MgHgSn2P4 (space group I-4), interstitial Zn
functional: the study of a defect in DD-RSH-CAM (with r²SCAN+rVV10's lattice and size correction)
deepest defect level from the nearest band edge (DD-RSH-CAM): 0.05 eV

Li2CdCl4 (space group Imma)
functional: HSE06
computed electronic band gap: 5.17 eV

LiSiF5 (space group C2/c)
functional: r²SCAN+rVV10
volume: 10.4 Å^3/atom

MnIn15Se16S8 (space group P1)
functional: a learned potential, harmonic, on a structure that the potential relaxed and DFT didn't
lowest Γ-point optical phonon frequency from a machine-learned potential (negative if imaginary): 14 cm^-1
highest Γ-point phonon frequency without LO-TO splitting (machine-learning potential): 371 cm^-1
MLIP-predicted frequency of the softest cell-doubling mode (negative for an unstable mode): -12 cm^-1
largest imaginary phonon frequency from a machine-learning potential (given as negative, 0 if none): -12 cm^-1
MLIP maximum phonon frequency: 376 cm^-1

Pt7CdGe2 (space group I4/mmm)
functional: r2SCAN
ΔHf: -0.37 eV per atom

inverse perovskite Ba3GeO(100) (space group Pnma)
functional: r²SCAN+rVV10
electron affinity Eea calculated with a semilocal XC functional: 1.35 eV
semilocal IP: 1.80 eV

AgIn16Ge16Te47 (space group P1)
functional: r²SCAN+rVV10
bulk modulus K: 25 GPa

Y2NiIn2Sn4 (space group Cmmm)
functional: r²SCAN+rVV10
mass per unit volume: 7.30 g/cc
E_compound − E_competing phases: 21 meV atom⁻¹
E_coh: 4.16 eV per atom
density of states at the Fermi energy: 0.42 per eV per atom

TmMn4Al8 (space group I4/mmm)
functional: r2SCAN
mean E_vac for a set of vacancies: 1.88 eV

CaCdPb(11-21) (space group P-62m), different surface termination
functional: r2SCAN
surface energy σ: 0.70 J m-2

Sc4C3 (space group Pm-3m)
functional: r²SCAN+rVV10
volume: 14.3 Å^3/atom

Nb5In(010) (space group C2/m)
functional: r2SCAN
vacuum work function: 4.29 eV